Simulation summary

Crystal & System & Method & Remark & Final-state term of ΔE_B(Al 2p3/2) relative to the substrate peak [eV] \\
\hline
AlN(0001), with three F for every four top Al atoms & surface Al atom (bonded to 3 N, and to Cl of the adsorbate; 1.7 Å below the adsorbate-free surface's top heavy atom) beside reacted SiH2Cl2 (split into ClH2Si (on Al and F) and Cl (on Al)), coverage 1.00 per nm² & r²SCAN ΔSCF on r²SCAN+rVV10 geometries & its lab check passed, but had no case like this; the slab has an unscreened polarization field; other products may be lower & 0.14 \\